Simulation summary

Calculations on simmonsite Na2LiAlF6 with r2SCAN+rVV10 yield a density of 3.16 g/cm³, an energy above competing phases of -5 meV/atom and a cohesive energy of 4.77 eV/atom. With DFT-HSE06, we obtain for Ca2VO3 in P-3m1 a largest atomic moment of 2.23 μB, a magnetisation of 0.00 T and a lead of parallel spins over the best other order of -101 meV per magnetic atom. With r2SCAN+rVV10, we obtain for Li2BaSnTe4 in I-42m an energy of formation of -1.1 eV/atom. With DFT-r2SCAN, we obtain for ZrRu3O8 in Immm a shear modulus of 93 GPa and a Young's modulus of 246 GPa.